Simulation summary

hexagonal Cu2 Mo1 Ti1 [#187] | r2SCAN | D_calc: 8.063 g/cm³ | mean nearest-neighbor separation: 2.659 Å | unit-cell edge length a: 2.659 Å | lattice constant c: 9.111 Å | mean Mo-site bond distance (CN = 12): 2.701 Å